formula & symmetry & theory & mean distance from Si to its 6 nearest neighbours [Å] \\
\hline
cobalt monosilicide & C2/m & r2SCAN & 2.334 \\